DFT results

crystal; symmetry; theory; computed band-gap energy [eV]
V2Mo6Cr; P-3m1, #164; r2SCAN; 0.00